Simulation summary

| Formula | Symmetry | Functional | Calculated Eg (direct) [eV] |
|---|---|---|---|
| monoclinic Cd3Nb2O8 | C2/m, No. 12 | GGA-PBEsol | 3.182 |
| tetragonal Al3BN2P2 | P-4m2, No. 115 | PBE0-1/3 | 2.513 |